Simulation summary

r²SCAN predicts that orthorhombic Y8La (Fmm2) has a saturation magnetic polarisation J_s of 0.077 T and a DOS spin polarization at E_F of 43 %.
r²SCAN gives Hf3Zr3TiN8 (R-3m) a density of states at the Fermi energy including spin-orbit interaction of 0.25 per eV per atom and a cohesive energy including spin-orbit coupling of 7.08 eV per atom.
r2SCAN+rVV10 predicts that triclinic C16H18N2Zn (P-1) has an electron density-of-states effective mass of 6.2 m₀, a conduction-band effective DOS at 300 K of 3.9e+20 cm^-3, an energy difference between the first and second conduction bands of 0.09 eV, a hole effective mass m_h* of 10 m₀, a hole DOS effective mass of 9.2 m₀ and a N_v at 300 K of 7e+20 cm^-3.
r²SCAN gives TiVMn2 (P4/mmm) a product of resistivity and electron mean free path along the least favourable axis of 10.1 ×10⁻¹⁶ Ω m² and a current spin polarization of -27 %.